[r2SCAN+rVV10] Be-doped polar orthorhombic Hf₀.₅Zr₀.₅O₂ (Pca2₁) with Be on 3.12% of cation sites and charge-compensating vacancies on 1.56% of O sites, (111)-oriented film at +2% biaxial strain, single Zr₁₆Hf₁₅BeO₆₃ special quasirandom structure: average effective coordination number of O = 3.2, average bond distance of O to its bonded neighbors = 2.114 Å
[r2SCAN + transition-state theory with a kT/h prefactor] Si2=N• dangling bond near the Si₃N₄/Si(001) interface, 1.6 Å into the amorphous Si3N4 from interface 2, total charge +1, reaction: N-H → bare N + H in a nearby bond (remark: one path at one site in one model; a carrier stays in the bands, so the reacting atoms have another charge; not checked against measurements): log10 of the ZPE-corrected forward rate constant in s⁻¹ at 125 °C = -23.5, log10 of the ZPE-corrected forward rate constant in s⁻¹ at 400 °C = -8.4
[LAK on r2SCAN geometries] amorphous In-Ga oxide (In:Ga = 1:2), Ga atom (bonded to 4 O at 1.83 to 1.96 Å) (the higher in coupling of 2 such), defect-free, quenched sample 2 (remark: such values missed their lab check; a learned potential made the glass): C_Q (e²qQ/h) of ⁷¹Ga = 29.5 MHz
[LAK on r2SCAN geometries] amorphous indium gallium zinc oxide with an atomic ratio of In:Ga:Zn = 1:3:6, H atom (neighbours Zn at 1.67 Å (which has 3 O), In at 2.32 Å (5 O); nearest O at 2.72 and 2.74 Å) at an O vacancy holding one H (charge 0; as H on metal; the missing O was bonded to 1 In, 2 Ga and 1 Zn; nearest metals Ga at 1.7 Å, Ga at 1.9 Å, Zn at 1.9 Å, In at 2.6 Å and Ga at 3.2 Å) (remark: a learned potential made the glass; this form is never the stable one in HSE06): site-projected s spin magnetisation (PAW sphere) = 0.056 electrons
[RPBE//rev-vdW-DF2] Al(CH₃CH(CH₂)CH₃)2(Cp)* → Al(CH₃CH(CH₂)CH₃)(Cp)* + CH₃CH(CH₂)CH₃* on the Al/Rh-terminated RhAl(110) surface (remark: this method puts whole depositions too far uphill): energy change of the surface reaction, each species adsorbed on its own = -0.48 eV
[RPBE on r2SCAN geometries] AlNi in Pm3̄m, substitutional Cr on the Ni sublattice at an anti-phase boundary on (110), R = 1/2[11̄1], after in-plane sliding away from the ideal structure (remark: not checked against measurements): segregation energy at the site closest to the fault plane (negative = bound) = -0.104 eV
[r2SCAN+rVV10//PBE0-D3(BJ)] gas-phase reaction Al(EtCp) → AlH + cyclo[C(CHCH3)CHCHCHCH] (remark: not checked against measurements): heat of reaction, ΔH, at 298 K = 300.9 kJ/mol
[DFT-HSE06] 4H-SiC in P6₃mc, interstitial Ni atom (Niᵢ), 4H polytype, charge +1, spin 1/2, about Cs symmetry, nucleus: C with 4 Si at 1.85 to 2.00 Å and 1 Ni at 1.95 Å, 1.95 Å from the atom with the most spin, mean of 2 alike: principal ¹³C hyperfine coupling constant of smallest magnitude = -1.38 MHz, middle principal component of the carbon-13 HFC tensor (ordered by magnitude) = -2.95 MHz, principal ¹³C hyperfine coupling constant of largest magnitude = 15.0 MHz, part of the ¹³C hyperfine constant a_iso due to core-electron spin polarization = -4.82 MHz